Computed values

BLYP gives SrCu<sub>4</sub>Ga<sub>4</sub> (I4/m) a computed band gap of 0.0 eV.